DFT results

Cl₈Mn₃V (space group No. 166) was studied in r2SCAN+U+rVV10 shifted to the HSE06 gap, where its lowest photon energy with direct absorption coefficient α_dir ≥ 1 μm⁻¹ equals 3.95 eV, its calculated excess of the optical onset over the energy gap equals 0.09 eV, its lowest photon energy with direct absorption coefficient α_dir ≥ 10 μm⁻¹ equals 6.58 eV, its α_dir(589 nm) equals 0.00 per μm and its ideal solar cell efficiency η (thickness L = 0.5 μm, direct absorption) equals 0.0 %.

Within r2SCAN+rVV10 shifted to the HSE06 gap, (H₃O)NO₃·2H₂O (space group No. 19) is found to have a lowest photon energy with direct absorption coefficient α_dir ≥ 1 μm⁻¹ of 6.76 eV, a calculated excess of the optical onset over the energy gap of 1.04 eV, a lowest photon energy with direct absorption coefficient α_dir ≥ 10 μm⁻¹ of 6.80 eV, an α_dir(589 nm) of 0.00 per μm and an ideal solar cell efficiency η (thickness L = 0.5 μm, direct absorption) of 0.0 %.

Within r2SCAN shifted to the HSE06 gap, F₅Fr₃Li₂ (space group No. 42) is found to have a lowest photon energy with direct absorption coefficient α_dir ≥ 1 μm⁻¹ of 7.26 eV, a calculated excess of the optical onset over the energy gap of 0.46 eV, a lowest photon energy with direct absorption coefficient α_dir ≥ 10 μm⁻¹ of 8.55 eV, an α_dir(589 nm) of 0.00 per μm and an ideal solar cell efficiency η (thickness L = 0.5 μm, direct absorption) of 0.0 %.

MgO (space group No. 136) was studied in r2SCAN shifted to the HSE06 gap, where its lowest photon energy with direct absorption coefficient α_dir ≥ 1 μm⁻¹ equals 5.17 eV, its calculated excess of the optical onset over the energy gap equals 0.05 eV, its lowest photon energy with direct absorption coefficient α_dir ≥ 10 μm⁻¹ equals 5.70 eV, its α_dir(589 nm) equals 0.00 per μm and its ideal solar cell efficiency η (thickness L = 0.5 μm, direct absorption) equals 0.0 %.

Ca2MgNpO6 (space group P21/c) was studied in r2SCAN shifted to the HSE06 gap, where its lowest photon energy with direct absorption coefficient α_dir ≥ 1 μm⁻¹ equals 4.23 eV, its calculated excess of the optical onset over the energy gap equals 0.17 eV, its lowest photon energy with direct absorption coefficient α_dir ≥ 10 μm⁻¹ equals 5.07 eV, its α_dir(589 nm) equals 0.00 per μm and its ideal solar cell efficiency η (thickness L = 0.5 μm, direct absorption) equals 0.0 %.

Ca2GeI6 (space group P-31m) was studied in r2SCAN+rVV10 shifted to the HSE06 gap, where its lowest photon energy with direct absorption coefficient α_dir ≥ 1 μm⁻¹ equals 3.75 eV, its calculated excess of the optical onset over the energy gap equals 0.00 eV, its lowest photon energy with direct absorption coefficient α_dir ≥ 10 μm⁻¹ equals 3.83 eV, its α_dir(589 nm) equals 0.00 per μm and its ideal solar cell efficiency η (thickness L = 0.5 μm, direct absorption) equals 0.4 %.

O₁₄Rb₂Te₂U₃ (space group No. 2) was studied in r2SCAN shifted to the HSE06 gap, where its lowest photon energy with direct absorption coefficient α_dir ≥ 1 μm⁻¹ equals 4.15 eV, its calculated excess of the optical onset over the energy gap equals 0.25 eV, its lowest photon energy with direct absorption coefficient α_dir ≥ 10 μm⁻¹ equals 4.59 eV, its α_dir(589 nm) equals 0.00 per μm and its ideal solar cell efficiency η (thickness L = 0.5 μm, direct absorption) equals 0.0 %.

Ba₃Cu₂O₁₀PtY₂ (space group No. 12) was studied in r2SCAN shifted to the HSE06 gap, where its lowest photon energy with direct absorption coefficient α_dir ≥ 1 μm⁻¹ equals 3.55 eV, its calculated excess of the optical onset over the energy gap equals 0.07 eV, its lowest photon energy with direct absorption coefficient α_dir ≥ 10 μm⁻¹ equals 3.57 eV, its α_dir(589 nm) equals 0.00 per μm and its ideal solar cell efficiency η (thickness L = 0.5 μm, direct absorption) equals 0.9 %.